Simulation summary

When MgO₃Zn₂ (001) (Immm, orthorhombic) (4.5-Å-thick slab) is calculated with GGA-PBEsol, the surface energy per unit area is 1.89 J m-2.

When NiRu (110) (P4/mmm, tetragonal) (16.5-Å-thick slab) is calculated with SevenNet-l3i5 (machine-learned potential), the surface energy per unit area is 2.24 J m-2.

We ran GGA-PBE on the (100) surface of tetragonal SrTiO3 (I4/mcm) (11.1 Å film) and found that its surface energy per unit area is 0.87 J m-2.

We ran GGA-PBEsol on CdNa₂S₄Sn (001) (I4̄2m, tetragonal) (9.9-Å-thick slab) and found that its surface energy per unit area is 0.81 J m-2.

When AlAsW (110) (I4mm, tetragonal) (4.6-Å-thick slab) is calculated with PET-OMat-S (machine-learned potential), the surface energy per unit area is 1.41 J m-2.

When CdMnTe₂ (112̄0) (P3̄m1, trigonal) (4.1-Å-thick slab) is calculated with LDA, the surface energy per unit area is 0.25 J m-2.

When ordered ZnSe₀.₂Te₀.₈ (100) (Imm2, orthorhombic) (8.5-Å-thick slab) is calculated with PET-OMat-S (machine-learned potential), the surface energy per unit area is 0.23 J m-2.

We ran GGA-PBEsol on the (0001) surface of alpha-quartz BeF2 (P3121) (8.7 Å film) and found that its surface energy per unit area is 0.88 J m-2.

When the (010) surface of Ga4AlP5 (Imm2) (9.7 Å film) is calculated with SCAN (remark: doubtful: it includes the strain energy of another functional's geometry), the surface energy per unit area is 0.92 J m-2.

When ordered Mo₀.₇₅W₀.₂₅Si₂ (010) (Immm, orthorhombic) (7.9-Å-thick slab) is calculated with r²SCAN (remark: doubtful: it includes the strain energy of another functional's geometry), the surface energy per unit area is 2.40 J m-2.

When the (101̄0) facet of zirconium nitride (ZrN) (P6₃/mmc, hexagonal) (8.3-Å-thick slab) is calculated with PET-OMat-S (machine-learned potential), the surface energy per unit area is 1.51 J m-2.

We ran r²SCAN on AgAl (112̄0) (P6̄m2, hexagonal) (8.8-Å-thick slab) (remark: doubtful: it includes the strain energy of another functional's geometry) and found that its surface energy per unit area is 0.98 J m-2.